Simulation summary

| Crystal | Case | Method | Remark | Result |
|---|---|---|---|---|
| methylated a-SiO2 (SiOCH model) with 2.8 Si-CH3 and 1.4 OH per nm² | reaction OH* + PhPO3H2 → C6H6O3P* + H2O (PhPO3H2 = phenylphosphonic acid), 1.45 nm² cell | r²SCAN+rVV10 | not checked against measurements; one patch of a glass that a learned potential made; the slab may have a lower form | reaction energy (from the separated reactants to the adsorbed products) -0.83 eV; reaction energy (from the separated reactants to the separated products) -0.34 eV; reaction energy (from the separated reactants to the separated products, with the surface annealed) -0.53 eV; desorption energy of the gaseous product 0.49 eV |
| aminated m-HfO2(001) with 3.8 bridging NH2/nm² and 3.8 bridging OH/nm² | reaction O-H* + Ru(tmm)(CO)3 → O-Ru(CO)3(tmm·H)* (Ru(tmm)(CO)3 = tricarbonyl(trimethylenemethane)ruthenium), 1.06 nm² cell | ωB97M-V//r²SCAN+rVV10 | not checked against measurements; the slab has a lower form | reaction energy (from the separated reactants to the adsorbed products) -0.61 eV |